Formula & Space group & Theory & Result \\
\hline
FeIn(AsO4)2 & I-4m2 & r²SCAN+U and HSE06 & elastic constant (C11) 243 GPa; elastic constant (C12) 72.9 GPa; elastic constant (C13) 129 GPa; elastic constant (C33) 369 GPa; elastic constant (C44) 66.2 GPa; elastic constant (C66) 34.8 GPa \\
calcium tartrate & C2221 & r²SCAN & elastic constant (C11) 126 GPa; elastic constant (C12) 21.5 GPa; elastic constant (C13) 37.1 GPa; elastic constant (C22) 140 GPa; elastic constant (C23) 32.4 GPa; elastic constant (C33) 65.7 GPa \\
Cd2ZnS3 & Imm2 & r²SCAN & elastic constant (C44) 31.6 GPa; elastic constant (C55) 31.0 GPa; elastic constant (C66) 11.9 GPa \\
PdVO4 & I41md & r²SCAN+U and HSE06 & elastic constant (C11) 463 GPa; elastic constant (C12) 36.2 GPa; elastic constant (C13) 188 GPa; elastic constant (C33) 476 GPa; elastic constant (C44) 120 GPa; elastic constant (C66) 31.5 GPa \\